Computed values

When Pt4 S1 Se7 (P3m1, trigonal) is calculated with BEEF-vdW (remark: doubtful: it relaxed to a cell whose proportions differ from the given one's by over 8%), the volume per atom is 24.2 Å3/atom.